{"compound": "hafnium platinum germanide (HfPtGe)", "space_group": "Pnma, #62", "system": "neutral Pt_{i}, 24-atom cell, from the pure elements", "method": "rSCAN", "remark": "doubtful: it includes the strain energy of another functional's geometry", "formation energy [eV]": 4.3}
{"compound": "Ti2Ru3Ni2Al3", "space_group": "P4mm", "system": "neutral Ti vacancy (next to 1 Al, 8 Ru and 5 Ti), 40-atom cell, from the pure elements", "method": "optB88-vdW", "remark": "doubtful: it includes the strain energy of another functional's geometry", "formation energy [eV]": 3.7}
{"compound": "Hf3ZrS7Se", "space_group": "Pm", "system": "neutral S vacancy (site 4 of 7), 24-atom cell, from the pure elements", "method": "DFT-LDA", "remark": "doubtful: it includes the strain energy of another functional's geometry", "formation energy [eV]": 4.3}
{"compound": "scandium lead zirconium oxide (Sc2PbZrO6)", "space_group": "R3, #146", "system": "neutral Zr_{Sc} (site 1 of 2), 70-atom cell, from the pure elements", "method": "r2SCAN+rVV10", "remark": "doubtful: it includes the strain energy of another functional's geometry", "formation energy [eV]": 1.5}
{"compound": "Nb2CuC MAX phase", "system": "neutral V_{Cu}, 32-atom cell, from the pure elements", "method": "OFR2", "remark": "doubtful: it includes the strain energy of another functional's geometry", "formation energy [eV]": 1.2}
{"compound": "Ga5AlAs2Sb4", "space_group": "Cm, #8", "system": "neutral V_{Ga} (site 5 of 5), 36-atom cell, from the pure elements", "method": "SevenNet-l3i5 (machine-learned potential)", "formation energy [eV]": 1.3}
{"compound": "Na3InP2O8", "space_group": "C2/m, #12", "system": "neutral He_{i}, 42-atom cell, from the pure elements", "method": "OFR2", "remark": "doubtful: it includes the strain energy of another functional's geometry", "formation energy [eV]": 0.6}
{"compound": "Ru2GeSn", "space_group": "P4/mmm, #123", "system": "neutral Sn_{Ge}, 32-atom cell, from the pure elements", "method": "PET-OMat-S (machine-learned potential)", "formation energy [eV]": 0.5}
{"compound": "intermetallic Zr2MoRh", "space_group": "P4/mmm, #123", "system": "neutral V_{Mo}, 32-atom cell, from the pure elements", "method": "r2SCAN+D3(BJ)-ATM+SOC", "remark": "doubtful: it includes the strain energy of another functional's geometry", "formation energy [eV]": 1.9}
{"compound": "CoGeTe", "space_group": "Pbca", "system": "neutral Te vacancy, 24-atom cell, from the pure elements", "method": "r2SCAN meta-GGA", "formation energy [eV]": 2.9}
{"compound": "Cs2TiBr5I", "space_group": "I4mm, #107", "system": "neutral V_{Cs}, 36-atom cell, from the pure elements", "method": "HSE06 hybrid DFT", "remark": "doubtful: it includes the strain energy of another functional's geometry", "formation energy [eV]": 5.1}
{"compound": "tin mercury sulfide (Sn2HgS3)", "space_group": "I4/mmm, #139", "system": "neutral S_{Sn}, 30-atom cell, from the pure elements", "method": "vdW-DF-C09", "remark": "doubtful: it includes the strain energy of another functional's geometry", "formation energy [eV]": 1.7}